ScAl3C3 (P63/mmc) (+2.25% biaxial strain in the (0001) plane) was studied in BLYP, where its energy difference ΔE with respect to the unstrained lattice equals 14.98 meV per atom and its mean biaxial stress (tension positive) equals 8.350 GPa.
A sheet of Al5Ga3Te4Se4 (+0.8% biaxial strain in its plane) was studied in PET-OMat-S (machine-learned potential), where its energy difference ΔE with respect to the unstrained lattice equals 1.008 meV per atom and its avg. in-plane σ$_{2D}$ (tension > 0) equals 0.581 N/m.
ordered Hf$_{0.5}$Zr$_{0.5}$O$_2$ (P2$_1$) (+1.2% isotropic strain within the (001) plane) was studied in PET-OMAD-S (machine-learned potential), where its energy difference ΔE with respect to the unstrained lattice equals 4.143 meV per atom and its mean biaxial stress (tension positive) equals 5.081 GPa.
In2Ga8As5Sb5 (Cm) (+2% biaxial strain in the (001) plane, other dimensions held) was studied in PBEsol (remark: doubtful), where its energy difference ΔE with respect to the unstrained lattice equals 8.286 meV per atom.
Within SevenNet-0 (machine-learned potential), TiWSi$_4$ (Amm2) (-0.8% isotropic strain within the (001) plane) is found to have an energy difference ΔE with respect to the unstrained lattice of 1.160 meV per atom and a mean biaxial stress (tension positive) of -1.665 GPa.
Within rigid-ion Morse (force field), cubic strontium titanium trioxide (Pm$\bar{3}$m) (+3% isotropic strain within the (001) plane) is found to have an energy difference ΔE with respect to the unstrained lattice of 15.85 meV per atom and a mean biaxial stress (tension positive) of 6.684 GPa.
Ge$_2$Si$_2$C (R3m) (-2% isotropic strain within the (0001) plane) was studied in MACE-MPA-0 (machine-learned potential), where its energy difference ΔE with respect to the unstrained lattice equals 5.079 meV per atom and its mean biaxial stress (tension positive) equals -2.259 GPa.
wurtzite GaN (P63mc) (+3% biaxial strain in the (0001) plane, other dimensions held) was studied in PET-OMAD-S (machine-learned potential), where its energy difference ΔE with respect to the unstrained lattice equals 26.76 meV per atom and its mean biaxial stress (tension positive) equals 11.70 GPa.
ordered ZnS$_{0.5}$Se$_{0.5}$ (Cm) (-0.5% isotropic strain within the (100) plane) was studied in Stillinger-Weber (force field), where its energy difference ΔE with respect to the unstrained lattice equals 0.526 meV per atom and its mean biaxial stress (tension positive) equals -0.784 GPa.
A two-dimensional structure of LuLaTe$_6$ (biaxially strained in plane by -0.75%) was studied in PBE, where its energy difference ΔE with respect to the unstrained lattice equals 1.391 meV per atom and its avg. in-plane σ$_{2D}$ (tension > 0) equals -1.401 N/m.
zinc monosulfide (ZnS) (P6$_3$mc) (-0.8% isotropic strain within the (0001) plane) was studied in PBEsol, where its energy difference ΔE with respect to the unstrained lattice equals 1.530 meV per atom and its mean biaxial stress (tension positive) equals -1.304 GPa.
LiOsO3 (R-3c) (-0.75% biaxial strain in the (0001) plane) was studied in PET-OMAD-S (machine-learned potential), where its energy difference ΔE with respect to the unstrained lattice equals 0.954 meV per atom and its mean biaxial stress (tension positive) equals -2.119 GPa.
Within non-SCC DFTB (tight binding), quartz (silicon(IV) oxide) (P3$_1$21) (+1.5% equibiaxial strain in (0001), other strain components zero) is found to have an energy difference ΔE with respect to the unstrained lattice of 1.277 meV per atom and a mean biaxial stress (tension positive) of 1.075 GPa.
Within PET-MAD-S 1.6 (machine-learned potential), ZnIn$_2$SiO$_6$ (R$\bar{3}$) (+3% isotropic strain within the (0001) plane) is found to have an energy difference ΔE with respect to the unstrained lattice of 24.99 meV per atom and a mean biaxial stress (tension positive) of 12.23 GPa.
A two-dimensional structure of SnGeS$_2$Se$_2$ (ε$_{xx}$ = +2%, other strain components zero, x ∥ shortest lattice vector) was studied in MACE-MPA-0 (machine-learned potential), where its energy difference ΔE with respect to the unstrained lattice equals 2.830 meV per atom and its 2D uniaxial stress σ (positive in tension) equals 1.129 N/m.
Si$_2$GeO$_6$ (C222) (+1.6% uniaxial strain parallel to [100]) was studied in PET-OMat-S (machine-learned potential), where its energy difference ΔE with respect to the unstrained lattice equals 1.439 meV per atom and its axial stress under uniaxial loading (tensile positive) equals 1.935 GPa.
Within PBE+D3(BJ), Cu$_3$AsS$_4$ (Pmn2$_1$) (+1.5% equibiaxial strain in (001), other strain components zero) is found to have an energy difference ΔE with respect to the unstrained lattice of 4.515 meV per atom and a mean biaxial stress (tension positive) of 2.603 GPa.
Within PBEsol, Sr$_2$HfTiO$_6$ (I4/m) (-0.5% isotropic strain within the (001) plane) is found to have an energy difference ΔE with respect to the unstrained lattice of 0.694 meV per atom and a mean biaxial stress (tension positive) of -1.542 GPa.
MnCoPdNi (Pmm2) (+4.5% biaxial strain in the (001) plane) was studied in MACE-MPA-0 (machine-learned potential), where its energy difference ΔE with respect to the unstrained lattice equals 49.32 meV per atom and its mean biaxial stress (tension positive) equals 12.52 GPa.
wurtzite magnesium monoxide (P6$_3$mc) (+2.4% uniaxial strain parallel to [0001]) was studied in rigid-ion Morse (force field), where its energy difference ΔE with respect to the unstrained lattice equals 1.013 meV per atom and its axial stress under uniaxial loading (tensile positive) equals 1.290 GPa.
Zr$_3$Ag$_4$Ge$_2$ (P$\bar{6}$2m) (-3% equibiaxial strain in (0001), other strain components zero) was studied in PET-OMat-S (machine-learned potential), where its energy difference ΔE with respect to the unstrained lattice equals 27.32 meV per atom and its mean biaxial stress (tension positive) equals -8.455 GPa.
Within HSE06, WMoS$_2$Se$_2$ (Pm) (-1% isotropic strain within the (001) plane) (remark: doubtful: it includes the strain energy of another functional's geometry) is found to have an energy difference ΔE with respect to the unstrained lattice of 4.604 meV per atom.
Cu$_2$CoPtAl$_4$ (Cmmm) (-1% isotropic strain within the (100) plane) was studied in MACE-MPA-0 (machine-learned potential) (remark: doubtful: it relaxed to a cell whose proportions differ from the given one's by over 8%), where its energy difference ΔE with respect to the unstrained lattice equals 0.653 meV per atom and its mean biaxial stress (tension positive) equals -0.815 GPa.
Within bond-order (force field), ordered Cd$_{0.5}$Zn$_{0.5}$Te (P3m1) (+1.6% uniaxial strain parallel to [1$\bar{1}$00]) is found to have an energy difference ΔE with respect to the unstrained lattice of 1.142 meV per atom and an axial stress under uniaxial loading (tensile positive) of 0.767 GPa.